DFT results

Task: estimate the PBEsol on HSE06 geometries result for a Sc dopant on a Hf site neighboring a La dopant on a Zr site in ordered Hf₀.₅Zr₀.₅O₂ (Pc, no. 7) (polar orthorhombic phase, Hf and Zr in alternate (001) planes, charge -1, spin 1/2, about C1 symmetry, nucleus: O with 1 O at 2.09 Å, 1 Hf at 2.16 Å, 2 Zr at 2.18 to 2.23 Å and 1 Sc at 2.40 Å, 2.09 Å from the atom with the most spin) (remark: this charge is never the stable one).
Answer: isotropic hyperfine parameter a for ¹⁷O -52.1 MHz, ¹⁷O dipolar hyperfine coupling T (A∥ = a_iso + 2T) -56.6 MHz, ¹⁷O CQ -5.20 MHz and ∫(ρ↑ − ρ↓) dV over the atom's Voronoi cell 0.359 electrons

Task: estimate the r2SCAN on HSE06 geometries result for Au on Al's site in alpha-Al2O3 (R-3c) (charge +1, spin 1/2, about C1 symmetry, nucleus: O with 3 Al at 1.87 to 2.02 Å and 1 Au at 1.98 Å, 1.98 Å from the atom with the most spin) (remark: in a test radical the isotropic part was over 25% off the all-electron value).
Answer: isotropic hyperfine parameter a for ¹⁷O -14.2 MHz and ¹⁷O dipolar hyperfine coupling T (A∥ = a_iso + 2T) -5.50 MHz

Q: What does PBEsol on HSE06 geometries give for an O interstitial neighboring a Ti dopant on a Hf site in hafnium oxide (HfO₂) (Pca2₁, no. 29) (charge +1, spin 1/2, about C1 symmetry, nucleus: O with 1 O at 1.31 Å, 1 Ti at 2.16 Å and 1 Hf at 2.22 Å, part of the defect and with the most spin) (remark: this charge is never the stable one; the electron may be partly the host's own)?
A: The isotropic hyperfine parameter a for ¹⁷O is -18.9 MHz, the ¹⁷O dipolar hyperfine coupling T (A∥ = a_iso + 2T) is -72.5 MHz and the ∫(ρ↑ − ρ↓) dV over the atom's Voronoi cell is 0.415 electrons.

Task: estimate the r2SCAN on HSE06 geometries result for a Mg dopant on a Ga site neighboring a F dopant on an O site in β-gallium oxide (C2/m, no. 12) (charge +1, spin 1/2, on the O site with 3 Ga at a mean 1.91 Å and the Ga site with 6 O at a mean 2.00 Å, about C1 symmetry, nucleus: O with 3 Ga at 1.84 to 1.97 Å, 3.04 Å from the atom with the most spin) (remark: in a test radical the isotropic part was over 25% off the all-electron value).
Answer: isotropic hyperfine parameter a for ¹⁷O -6.83 MHz and ¹⁷O dipolar hyperfine coupling T (A∥ = a_iso + 2T) -7.10 MHz

Task: estimate the PBEsol on HSE06 geometries result for a N dopant on an O site neighboring a C dopant on an O site in monoclinic zirconia (P2₁/c, no. 14) (charge +2, spin 1/2, on the O site with 3 Zr at a mean 2.09 Å and the O site with 3 Zr at a mean 2.09 Å, about C1 symmetry, nucleus: O with 4 Zr at 2.12 to 2.37 Å, 3.53 Å from the atom with the most spin).
Answer: isotropic hyperfine parameter a for ¹⁷O -4.81 MHz, ¹⁷O dipolar hyperfine coupling T (A∥ = a_iso + 2T) -1.71 MHz, ¹⁷O CQ -0.58 MHz and ∫(ρ↑ − ρ↓) dV over the atom's Voronoi cell 0.012 electrons

Task: estimate the DD-PBE0 on HSE06 geometries result for a Mg vacancy defect neighboring a Sc dopant on a Mg site in rock-salt magnesium oxide (charge 0, spin 1/2, about Cs symmetry, nucleus: O with 5 Mg at 2.00 to 2.06 Å, 3.06 Å from the atom with the most spin) (remark: HSE06, which gave the structure, may spread the hole too far).
Answer: isotropic hyperfine parameter a for ¹⁷O -3.50 MHz, ¹⁷O dipolar hyperfine coupling T (A∥ = a_iso + 2T) -4.25 MHz, ¹⁷O CQ 1.15 MHz and ∫(ρ↑ − ρ↓) dV over the atom's Voronoi cell 0.023 electrons

Q: What does DD-PBE0 on HSE06 geometries give for a Zn dopant on a La site in hexagonal lanthanum oxide (P-3m1, no. 164) (charge +2, spin 3/2, about C3v symmetry, nucleus: O with 4 La at 2.29 to 2.47 Å, 4.93 Å from the atom with the most spin, mean of 3 alike) (remark: a lower, rearranged state exists; the ground state is unsure)?
A: The isotropic hyperfine parameter a for ¹⁷O is -1.00 MHz, the ¹⁷O dipolar hyperfine coupling T (A∥ = a_iso + 2T) is -1.14 MHz, the ¹⁷O CQ is -0.45 MHz and the ∫(ρ↑ − ρ↓) dV over the atom's Voronoi cell is 0.020 electrons.

Task: estimate the r2SCAN on HSE06 geometries result for a Sb dopant on an Y site in cubic yttrium oxide (charge -3, spin 1/2, on the Y site with 6 O at a mean 2.28 Å, about C2 symmetry, nucleus: O with 1 Sb at 2.15 Å and 3 Y at 2.15 to 2.18 Å, 2.15 Å from the atom with the most spin, mean of 2 alike) (remark: this charge is never the stable one; in a test radical the isotropic part was over 25% off the all-electron value).
Answer: isotropic hyperfine parameter a for ¹⁷O -29.1 MHz and ¹⁷O dipolar hyperfine coupling T (A∥ = a_iso + 2T) -13.8 MHz

Q: What does hybrid DFT (HSE06) give for a Pb dopant on a Si site in α-quartz silica (charge -1, spin 1/2, about C1 symmetry, nucleus: O with 1 Si at 1.59 Å and 1 Pb at 2.18 Å, 2.18 Å from the atom with the most spin)?
A: The isotropic hyperfine parameter a for ¹⁷O is -113 MHz, the ¹⁷O dipolar hyperfine coupling T (A∥ = a_iso + 2T) is -42.0 MHz, the ¹⁷O CQ is 4.44 MHz, the quadrupole asymmetry parameter is 0.70, the ∫(ρ↑ − ρ↓) dV over the atom's Voronoi cell is 0.249 electrons and the s contribution to the site's PAW-sphere spin magnetisation is 0.014 electrons.

Q: What does PBEsol on HSE06 geometries give for a Cu dopant on a Ge site in rutile germanium dioxide (charge +1, spin 2, about C2v symmetry, nucleus: O with 3 Ge at 1.89 to 1.90 Å, 3.43 Å from the atom with the most spin, mean of 4 alike) (remark: not a gapped ground state in this method)?
A: The isotropic hyperfine parameter a for ¹⁷O is -0.18 MHz, the ¹⁷O dipolar hyperfine coupling T (A∥ = a_iso + 2T) is -1.46 MHz, the ¹⁷O CQ is 7.21 MHz and the ∫(ρ↑ − ρ↓) dV over the atom's Voronoi cell is 0.038 electrons.

Q: What does PBEsol on HSE06 geometries give for a Li dopant on a Zn site neighboring a Hf dopant on an In site in IGZO (InGaZnO₄) (P2/m, no. 10) (Ga and Zn ordered in rows, charge +1, spin 1/2, on the In site with 6 O at a mean 2.19 Å, about C1 symmetry, nucleus: O with 2 Ga at 1.97 Å and 1 Li at 2.14 Å, with the most spin)?
A: The isotropic hyperfine parameter a for ¹⁷O is -19.8 MHz, the ¹⁷O dipolar hyperfine coupling T (A∥ = a_iso + 2T) is -67.9 MHz, the ¹⁷O CQ is -4.31 MHz and the ∫(ρ↑ − ρ↓) dV over the atom's Voronoi cell is 0.452 electrons.

Q: What does PBEsol on HSE06 geometries give for a Zn dopant on a Sn site neighboring a Nb dopant on a Sn site in cassiterite (tin dioxide) (charge 0, spin 1/2, about Cs symmetry, nucleus: O with 2 Sn at 2.14 to 2.17 Å and 1 Zn at 2.27 Å, with the most spin)?
A: The isotropic hyperfine parameter a for ¹⁷O is -19.7 MHz, the ¹⁷O dipolar hyperfine coupling T (A∥ = a_iso + 2T) is -75.5 MHz, the ¹⁷O CQ is -4.86 MHz and the ∫(ρ↑ − ρ↓) dV over the atom's Voronoi cell is 0.531 electrons.

Q: What does hybrid DFT (HSE06) give for a Li dopant on a Zn site neighboring a Cu dopant on a Zn site in wurtzite zinc oxide (P6₃mc, no. 186) (charge -1, spin 1/2, about Cs symmetry, nucleus: O with 3 Zn at 1.95 to 1.96 Å and 1 Cu at 2.00 Å, 2.0 Å from the atom with the most spin)?
A: The isotropic hyperfine parameter a for ¹⁷O is -1.24 MHz, the ¹⁷O dipolar hyperfine coupling T (A∥ = a_iso + 2T) is -3.49 MHz, the ∫(ρ↑ − ρ↓) dV over the atom's Voronoi cell is 0.017 electrons and the spin-up minus spin-down p occupation in the atom's PAW sphere is 0.015 electrons.